Compound	Space group	expt.	Functional	Formation energy from the elements [eV/atom]
Cd₄SSe₂Te	P4mm	-	optB88-vdW	-0.5
yttrium indium gallium sulfide (Y₂InGaS₆)	P6̄m2	-	PBEsol	-1.3
In-Cu compound InCu₂	P3̄m1	InCu2 (η, P63/mmc): formation enthalpy = -24 kJ/mol	PET-OMAD-S (machine-learned potential)	0.2
magnesium nickel oxide (MgNiO₂)	R3̄m	-	PBEsol	-1.7